[LDA] TaMo2SnSe3S5 (space group P3m1, #156): density of states within about 0.4 eV of the Fermi level = 0.328 states/eV per atom, energy of mixing from TaMo2SnS8 and TaMo2SnSe8 in the P-6m2 structure = 9.457 meV/atom